Calculated properties

[r2SCAN+rVV10] isolated slab with 6 metal-atom layers built from bulk P21/c Hf0.5Zr0.5O2 in the (010) orientation, alternating Hf/Zr layers, 2 substitution(s) of 2 F for one O per 27 Å² cell on each side (remark: not checked against measurements): expansion (+) or contraction (−) of the 1–2 cation layer spacing relative to bulk (numbering starts at the face with the higher vacuum level) = 0.7 %, expansion (+) or contraction (−) of the 2–3 cation layer spacing relative to bulk (numbering starts at the face with the higher vacuum level) = 0.0 %, expansion (+) or contraction (−) of the 3–4 cation layer spacing relative to bulk (numbering starts at the face with the higher vacuum level) = 0.0 %, expansion (+) or contraction (−) of the 4–5 cation layer spacing relative to bulk (numbering starts at the face with the higher vacuum level) = -0.1 %, expansion (+) or contraction (−) of the 5–6 cation layer spacing relative to bulk (numbering starts at the face with the higher vacuum level) = 0.4 %
[r2SCAN+rVV10] a free-standing (010) film of 5 cation layers cut from monoclinic (P21/c) HfO2, bare (remark: this method missed its lab check): percentage change from bulk in the separation of cation layers 1 and 2 (labelled from the surface inwards, mean of upper and lower faces) = -8.4 %, percentage change from bulk in the separation of cation layers 2 and 3 (labelled from the surface inwards, mean of upper and lower faces) = 0.9 %